Calculated properties

Crystal  Symmetry  System  Functional  Remark  Result
AlFe3  I4/mmm  ISPIN = 1  GGA-PBEsol  -  V/N 11 A^3/atom
RbCdCl2Br  P4/mmm  +2% uniaxial strain along [001]  LDA  -  directional harmonic mean hole mass ⟨1/mh*⟩⁻¹ 0.565 m0
PtCo  Pmma  at 20 GPa  PBEsol+DMFT  -  largest lasting magnetic moment of any d shell in the paramagnetic regime 1.017 μ_B; largest instantaneous d-shell magnetic moment 1.694 μ_B; quasiparticle mass enhancement 2.213
Co4V3TaGe4  P-1  -  HSE06  -  electronic density of states near the Fermi level (within about 0.4 eV) 0.324 states/eV per atom
Mn3Co2PtNi2  Fmm2  -  GGA-PBEsol  doubtful  electronic density of states near the Fermi level (within about 0.4 eV) 1.169 states/eV per atom; GH 108.9 GPa; Young's modulus (Voigt–Reuss–Hill average) 275.8 GPa; largest atomic spin magnetic moment 2.799 μ_B; Poisson's ratio νH in the Hill approximation 0.266; polycrystalline longitudinal sound velocity 5.630 km s⁻¹
Ta2PbBaO6  P4/mmm  -  MACE-MPA-0 (machine-learned potential)  -  V/N 14 A^3/atom
AlAgNiTi  F-43m  -  WC  -  electronic density of states near the Fermi level (within about 0.2 eV) 0.573 states/eV per atom; mean Fermi velocity ⟨vF⟩ 2.211 10⁵ m/s
HgZnCdMgS4  Pmm2  -  GGA-PBEsol  -  V/N 23 A^3/atom
ordered W0.5Mo0.5Co3  P-6m2  -  MACE-MPA-0 (machine-learned potential)  -  B0 260 GPa
GeHfO3  Pm-3m  at 9 GPa  MS-PBEl  -  me* 0.27 m0
Cs3KRb2O6  Imm2  -1.2% biaxial strain in the (001) plane  r²SCAN  -  V/N 24 A^3/atom
Dy3Zn3Si2Ge  P-62m  -  HISS  -  electronic density of states near the Fermi level (within about 0.2 eV) 0.481 states/eV per atom; spin polarisation near the Fermi level 33.97 %; largest atomic spin magnetic moment 5.106 μ_B
normal spinel Al2MgO4  -  uniaxial ε_[111] = +1.5%, ε⊥ = 0  r²SCAN  -  median optical transition energy 13.74 eV; ΔE vs. the undeformed cell 2.477 meV atom⁻¹; longitudinal stress in uniaxial tension (+) or compression (−) 6.042 GPa
HfTl2Br5I  I4mm  -  r²SCAN+rVV10  -  me* 1.11 m0
Sn6Ge5Si5  P3m1  +2% biaxial strain in the (0001) plane  GGA-PBEsol  -  V/N 27 A^3/atom
Hf2ZrNbS8  P3m1  at 2 GPa  rev-vdW-DF2  -  V/N 20 A^3/atom